Simulation summary

EtOH adsorbed on amorphous SiO2 with 4.1 Si-CH3 per nm² (intact molecule, surface coverage 0.69 nm^-2) was studied in ωB97M-V//r2SCAN+rVV10 (remark: not checked against measurements; one small patch, and a learned potential made the glass), where its adsorption energy (negative if bound) equals -0.54 eV.
Within ωB97M-V//r2SCAN+rVV10, pyrrole adsorbed on amorphous Al2O3 with 7.2 OH per nm² (intact molecule, surface coverage 0.90 nm^-2) (remark: not checked against measurements; one small patch, and a learned potential made the glass; the surface is metastable, as it has a lower form; a bond of the surface opens) is found to have an adsorption energy (negative if bound) of -1.00 eV.
atomic Br on the mono-Cl Si(100) 2×1 dimer surface (at an adsorbate coverage of 0.85 per square nanometre) was studied in r2SCAN+rVV10 (remark: not checked against measurements; a bond of the surface opens), where its adsorption energy (negative if bound) equals -1.01 eV and its adsorption energy (against half a free Br2 molecule) equals 0.15 eV.